Simulation summary

Task: estimate the DFT-r2SCAN result for B2 TiRu (Pm-3m, No. 221).
Answer: reflectance (450 nm) 64 %, reflectance (550 nm) 60 %, reflectance (633 nm) 59 % and reflectance (650 nm) 58 %

Task: estimate the DFT-r2SCAN result for KNaCuCl3 (Cmcm).
Answer: quadrupole coupling size (Na) 0.392 MHz, highest NQR line (Na) 0.202 MHz, field gradient Vzz (Cu) -2.73 ×10²¹ V/m², field gradient's asymmetry (Cu) 0.34, quadrupole coupling size (Cu) 14.5 MHz and highest NQR line (Cu) 7.39 MHz

Task: estimate the DFT-r2SCAN result for Ti4Ir2Pt3 (C2/m, No. 12).
Answer: net magnetic moment 0.2 μB per atom

Task: estimate the DFT-r2SCAN result for MgAg2In (P4/mmm).
Answer: mean Bader charge (Mg) 1.58 e, mean Bader charge (Ag) -0.85 e and mean Bader charge (In) 0.12 e

Q: What does r2SCAN+rVV10 give for Ba2Ni2Ga (R-3m)?
A: The resistivity times mean free path along worst axis is 42.1 ×10⁻¹⁶ Ω m² and the spin polarisation of current is 7 %.

Q: What does DFT-r2SCAN give for W2CoP3 (C2/m, No. 12)?
A: The mean Bader basin volume (W) is 13.6 Å³, the mean Bader basin volume (Co) is 9.9 Å³ and the mean Bader basin volume (P) is 15.4 Å³.

Q: What does r2SCAN+U+rVV10 give for TlMnInI4 (P21/m, No. 11)?
A: The mean electron effective mass is 0.58 electron masses.

Q: What does DFT-r2SCAN give for Ba5Cu2 (C2/c)?
A: The mean Bader basin volume (Ba) is 44.7 Å³ and the mean Bader basin volume (Cu) is 45.7 Å³.

Task: estimate the DFT-r2SCAN result for TiTaInC (P-3m1, No. 164).
Answer: resistivity times mean free path along worst axis 131 ×10⁻¹⁶ Ω m²

Task: estimate the r2SCAN+rVV10 result for C6H4CdN4S2 (P21/m, No. 11).
Answer: energy above hull 255 meV/atom, cohesive energy 4.81 eV/atom and density 2.23 g/cm³

Task: estimate the DFT-r2SCAN result for Zr6ZnSn (Pm-3, No. 200).
Answer: states at the Fermi level 1.02 per eV per atom

Q: What does DFT-r2SCAN give for La7Pt2Te2 (Imm2)?
A: The states at Fermi level with spin-orbit coupling is 0.85 per eV per atom.

Task: estimate the DFT-r2SCAN result for LaCoGe3 (I4mm, No. 107).
Answer: states at the Fermi level 0.35 per eV per atom

Task: estimate the DFT-r2SCAN result for CaLaRu2Si2 (P4mm, No. 99).
Answer: absorption of a small sphere in water (400 to 700 nm) 17 μm²/μm³ and absorption of a small sphere in water (700 to 1350 nm) 4.9 μm²/μm³

Q: What does DFT-r2SCAN give for RuZn4 (I4/m, No. 87)?
A: The reflectance (450 nm) is 53 %, the reflectance (550 nm) is 54 %, the reflectance (633 nm) is 54 % and the reflectance (650 nm) is 55 %.

Q: What does DFT-r2SCAN give for Y2BiWO8 (Cmmm, No. 65)?
A: The permittivity at 633 nm (ε1) is 4.7 and the permittivity at 633 nm (ε2) is 1.4.